Calculated properties

| compound | space group | functional | remark | average electron effective mass [m_e] |
|---|---|---|---|---|
| Lu1 N2 O1 Ta1 | Pmc2₁ | r2SCAN | - | 0.66 |
| Cs2TlPO4 | Imm2 | r²SCAN+D3(BJ)-ATM | - | 0.93 |
| Bi2 Pb3 S6 | R-3m | rVV10 | - | 0.24 |
| Cl2 O1 Zn2 | P-3m1 | TASK | - | 0.38 |
| LiYAuAl | F-43m | LDA | - | 0.59 |
| Cu2 Rb2 Se1 Te1 | Amm2 | r²SCAN+D3(BJ) | - | 0.34 |
| Hg1 Se3 Zn2 | Imm2 | r2SCAN | - | 0.08 |
| Lu2S2Te | Immm | PBEsol+D3(BJ) | - | 0.31 |
| Cu2 Ge1 Hg1 S3 Se1 | Cm | EV93 | - | 0.09 |
| LiGaSeS | I212121 | rSCAN | - | 0.31 |
| Na2 O1 Pb1 Te1 | P4/mmm | r2SCAN | - | 0.12 |
| Ba1 Ir1 Ni1 O6 Sr1 | F-43m | rMGGAC | - | 3.20 |
| Cl4 I2 Rb2 Se1 | I4/m | TASK | - | 0.58 |
| As4 Mg1 Si2 Zn1 | I-4 | r2SCAN | - | 0.38 |
| S6 Te1 Zn7 | Imm2 | r²SCAN+D3(BJ)-ATM | - | 0.18 |
| Cu2 In1 P1 Se4 | I-42m | HSE06 | - | 0.34 |
| AgAuZnCl4 | I-4 | PBEsol | - | 0.33 |
| Ge1 N2 O8 Sr1 | C2/m | r2SCAN | - | 0.66 |
| Y3BiO2S4 | Cm | PBEsol | - | 0.52 |
| P1 Rb1 Sn1 | R3m | r2SCAN | doubtful | 0.36 |
| InSc3SeTe5 | R3m | rev-vdW-DF2 | doubtful: the gap is so narrow that the bands may be inverted | 0.37 |
| Ag2 Be1 Se3 Sn1 Te1 | P1 | PBEsol | - | 0.06 |
| H6 Ir1 La1 | R-3m | vdW-DF-cx | - | 0.59 |
| Al2 O4 Pb1 | P6₃22 | MS2 | - | 0.91 |